Calculated properties

tetragonal lead(II) oxide (-1% biaxial strain in the (001) plane) was studied in HSE06@PBE, where its theoretical band-gap energy equals 1.88 eV. In the lab, unstrained PbO (tetragonal, P4/nmm) shows a band gap of 1.9 eV (indirect).
Within DFT (PBE), MoReTe4 in P-6m2 is found to have a D(E_F) of 0.510 states/eV per atom, a near-E_F spin polarization of 61.13 % and a largest local magnetic moment (spin contribution) of 0.757 Bohr magnetons.
Within SevenNet-0+D3(BJ) (machine-learned potential), Al1 Ga1 N2 in R3m, rhombohedral (+0.75% uniaxial strain along [11-20]) is found to have a volume per atom of 11.0 Å³ per atom.
Within PBE0@PBE, Pb2SbBr in P3m1 (-0.75% biaxial strain in the (0001) plane) is found to have a theoretical E_g (direct) of 1.357 eV.
Within r2SCAN meta-GGA, As1 Ga3 O12 P2 in C2, monoclinic (-0.8% biaxial strain in the (001) plane) is found to have a cell length a of 8.567 Å, a unit-cell parameter b of 4.854 Å, a lattice constant c of 11.26 Å, a ρ_calc of 3.816 g/cm^3, an average nearest-neighbor distance ⟨d_NN⟩ of 1.624 Å and a shortest O–neighbor distance in the first coordination shell of 1.528 Å.
Mo1 S8 Sn2 W1 in Pmm2, orthorhombic was studied in DFT (PBEsol), where its E_f equals -0.37 eV per atom.
Within HSE06@PBE, ZnS in P3m1 is found to have a theoretical band-gap energy of 3.18 eV. Measurements on ZnS (phase not stated) find a band gap of 3.8 eV (direct).
Ge1 Ti1 in P4/nmm, tetragonal was studied in r2SCAN meta-GGA, where its average DOS within approximately ±0.2 eV of the Fermi level equals 0.564 states/eV per atom.